1. AlAs3Ga5N3 (Cm, No. 8): DFT-PBEsol avg. NN distance at the As site (4 neighbors) 2.387 Å